DFT results

At the r²SCAN0 level, Li₂MgSiTe₄ (No. 121) (uniaxial strain ∥ [100]: -1%) shows a theoretical band gap of 3.10 eV.
According to r²SCAN+D3(BJ), Rb2CaMgF6 (Fm-3m) (remark: without LO-TO splitting) has a top optical phonon of 488 cm-1.